| compound | symmetry | case | functional | remark | result |
|---|---|---|---|---|---|
| Hf₂PtSe₄Te₂ | No. 8 | two-dimensional crystal, number of layers: 2 | HSE06+D3 | - | calculated E_g (direct) 0.833 eV |
| bismuth(III) selenide (0001) surface | No. 167 | d_slab = 13.0 Å | LDA | doubtful: it includes the strain energy of another functional's geometry | surface energy σ 0.42 J/m2 |
| Ti3Se4 | P63/m | Ir substituting for Ti, 1 in 12 | PBEsol | - | substitutional energy 3.38 eV |
| Ni₂Sn₃ (101̄1) surface | No. 167 | d_slab = 10.5 Å | BLYP | - | work function 3.86 eV |